Calculated properties

r²SCAN+rVV10 run on amorphous Al₂O₃ with 7.2 F/nm², ligand transfer F* + SiCl2(CH3)2 → Cl* + SiFCl(CH3)2, which hands Cl to a top Al atom (originally bonded to 2 O and 2 F), cell area 1.11 nm² (remark: not checked against measurements; one patch of a glass that a learned potential made; the surface is metastable, as it has a lower form) finished: energy of the most strongly bound state found (relative to the separated reactants) = -1.26 eV, reaction energy (from the most strongly bound state found to the separated products) = 1.02 eV
HSE06 hybrid DFT run on quartz (SiO₂) in P3₂21, hafnium substituting for silicon paired with hafnium substituting for silicon, most stable configuration of each charge state (remark: the supercell may bias an open shell's anisotropy; not checked against measurements) finished: slope of the formation energy with tensile biaxial strain in the (001) plane (charge -1, Fermi level at the valence band top) = -186 meV/%, slope of the formation energy with tensile strain under uniaxial stress along [100] (charge -1, Fermi level at the valence band top, minimum over orientations) = -130 meV/%, slope of the formation energy with tensile strain under uniaxial stress along [100] (charge -1, Fermi level at the valence band top, maximum over orientations) = -62 meV/%
r2SCAN meta-GGA run on a-GaZnO (Ga:Zn = 2:1), Ga atom (bonded to 4 O; 3.94 Å from the defect) at interstitial H (charge -1; as a hydroxyl; nearest metals Ga at 2.4 Å, Zn at 2.5 Å, Zn at 2.7 Å, Ga at 3.2 Å and Ga at 3.2 Å) (remark: such values missed their lab check; a learned potential made the glass; metals trap two of the electrons) finished: quadrupole coupling C_Q of ⁷¹Ga = 18.1 MHz, field-gradient asymmetry η = 0.28
rev-vdW-DF2 run on the reaction Ru(C2H5)Cp(CO)2* → RuCp(CO)2* + C2H5* on Ru(10-15) precovered with 8.9 O per nm², 1.69 nm² cell (remark: this method missed its lab check on clean surfaces' barriers; the layer has a lower arrangement that the search missed; the program warned about an electronic state; the layer rearranges into a higher form than its reference, and a lower one may exist; the search may have missed a lower arrangement of the layer; it binds differently on the clean surface) finished: energy of the transition state less that on the clean surface, both relative to the gas = 1.62 eV
r2SCAN meta-GGA run on c-In₂O₃, zinc substituting for indium paired with a missing indium atom, In sites: CN = 6 to O, d_avg = 2.18 Å, and CN = 6 to O, d_avg = 2.19 Å, M = 2 μB (q = 0), 1 μB (q = -1) (remark: the carrier changes its orbital on the way; one vibration describes it poorly; the host also self-traps holes; from an extrapolated curve; such barriers missed their lab check, and real ones can be far lower) finished: classical capture barrier from the configuration-coordinate curves (hole capture at charge -1) = 0.02 eV
RPBE//r²SCAN+rVV10 run on amorphous InGaZnO4 with 6.9 OH per nm², reaction O-H* + Ta(NMe2)5 → O-Ta(NMe2)4* + HNMe2 (first ligand exchange), 1.16 nm² cell (remark: r2SCAN+rVV10 missed its lab check on barriers; a barrierless path may exist; one patch of a glass that a learned potential made; other bonds change too; the saddle may be that of another motion) finished: overall barrier (largest rise from any state to a later one, desorption included) = 1.11 eV
HSE06-D3(BJ)//r²SCAN+rVV10 with a CCSD(T) cluster correction run on β-Si3N4(0001) with 6.0 NH2 and 6.0 NH per nm², etch step (*N)2(*NH)Si(OCH3) + HF(g) + H2O(g) → (*N)2(*NH)SiF + CH3OH(g) + H2O(g) (HF replacing OCH3, with H2O as the proton's relay), 1.50 nm² cell (remark: not checked against measurements; a proton is already shared or passed in the adsorbed state) finished: co-adsorption energy of both molecules before reaction (negative if bound) = -1.15 eV
r2SCAN meta-GGA run on baddeleyite-type HfO₂, titanium in an interstitial position, charge 0, atom: Ti with 6 O at 2.05 to 2.62 Å and 3 Hf at 2.49 to 2.84 Å, part of the defect (remark: the ground state's spin is unsure) finished: Bader charge of Ti (ground state) = 1.18 e
r²SCAN-D4/SMD//B3LYP-D4 run on reaction SiH₂(SiH₃)-SiH₃ + OH⁻ (Si-Si cleavage, aqueous, Si cluster model), plus 4 explicit H2O, etchant conc. 1 M, proceeding associatively (remark: this method missed its lab check) finished: Gibbs energy of the reactant complex relative to the separated reactants (25 °C) = 26.3 kJ/mol, Gibbs energy of the first transition state relative to the separated reactants (Si-O forms, 25 °C) = 48.3 kJ/mol, Gibbs energy of the first intermediate relative to the separated reactants (adduct, 25 °C) = 37.0 kJ/mol, Gibbs energy of the second transition state relative to the separated reactants (Si-Si breaks, 25 °C) = 62.5 kJ/mol, Gibbs energy of the second intermediate relative to the separated reactants (with the bond broken and a new group on the center, 25 °C) = 39.8 kJ/mol, Gibbs energy of the third transition state relative to the separated reactants (H transfer, 25 °C) = 34.7 kJ/mol
ωB97M-V//r²SCAN+rVV10 run on NF₃ on the fully Si–CH₃ terminated Si(111) surface, non-dissociative adsorption, θ = 0.87 nm⁻² (remark: not checked against measurements) finished: adsorption energy (negative if bound) = -0.14 eV
harmonic transition-state theory on r²SCAN+rVV10//rev-vdW-DF2 run on Si₂Cl₆(ads) → 2 SiCl₃(ads) on Mo₃Si(110) (Si-terminated) with a preadsorbed Si coverage of 8.9 nm⁻², A = 1.35 nm² (remark: the same calculation in rev-vdW-DF2 missed its lab check on clean surfaces' barriers; the path may rise further; only an estimate, as no saddle converged; may be too fast, as any rise to the separated fragments isn't counted) finished: log10 of the forward rate constant in s⁻¹ (200 °C) = 3.6, log10 of the forward rate constant in s⁻¹ (300 °C) = 5.1, log10 of the forward rate constant in s⁻¹ (400 °C) = 6.2, log10 of the reaction probability per collision from the gas (300 °C) = -7.0
rev-vdW-DF2 run on one Hf atom on free-standing monolayer 1H-TaS2 with O in place of one S of the upper face, where it lands from above (remark: the same calculation in r2SCAN+rVV10 missed its lab check) finished: height above the sheet's mid-plane = 2.25 Å
HSE06 hybrid DFT run on O vacancy near the interface of SiO₂ on relaxed Si₀.₅Ge₀.₅(001), at a depth of 0.0 Å in amorphous SiO₂ from interface 1, 2-fold coordinated by Si (remark: one site in one model; this method missed its lab check) finished: effective correlation energy U (charge -1) = -2.20 eV
r2SCAN meta-GGA run on amorphous indium gallium zinc oxide with an atomic ratio of In:Ga:Zn = 3:2:1, O atom (bonded to 2 In and 2 Ga; 2.00 Å from the defect) at an O vacancy with one H 2.4 Å away (charge -1; as H on metal; the missing O was bonded to 1 In, 1 Ga and 2 Zn; the metals nearest to the vacant site are In at 1.7 Å, In at 1.9 Å, Ga at 2.5 Å, In at 2.5 Å and In at 3.4 Å) (remark: such values missed their lab check; a learned potential made the glass; it may ionize in a larger cell; metals trap two of the electrons, and in HSE06 such forms are almost never as stable as charge +1) finished: quadrupole coupling C_Q of ¹⁷O = -4.73 MHz, field-gradient asymmetry η = 0.34
ωB97M-V/SMD//B3LYP-D4 run on Si-N bond-breaking reaction in wet etching of silicon nitride by aqueous HF plus H₃O⁺ (cluster model Si(NH₂)(OH)₂-NHSiH₃), associative route in 1 M pre-associated etchant with 3 extra explicit solvent waters (remark: this method missed its lab check; probably overstates the barrier, as another protonated group would leave first; rough, as its top isn't a saddle; ωB97M-V's Si-N barriers are far below those from measured etch rates) finished: gas-phase electronic part of the Gibbs energy barrier at 25 °C = 84.3 kJ/mol, continuum solvation part of the Gibbs energy barrier at 25 °C = -40.7 kJ/mol, zero-point part of the Gibbs energy barrier at 25 °C = -14.3 kJ/mol, thermal enthalpy part of the Gibbs energy barrier at 25 °C = 1.0 kJ/mol, entropic (-TΔS) part of the Gibbs energy barrier at 25 °C = -3.8 kJ/mol
detailed balance with unit sticking on optB88-vdW//rev-vdW-DF2 run on Ni(CH2CHCH2)Cp adsorbed on Al-terminated NiAl(100) (remark: the same calculation in rev-vdW-DF2 missed its lab check on binding energies) finished: log10 of the desorption rate constant in s⁻¹ (200 °C) = -22.4, log10 of the desorption rate constant in s⁻¹ (300 °C) = -15.2, log10 of the desorption rate constant in s⁻¹ (400 °C) = -10.2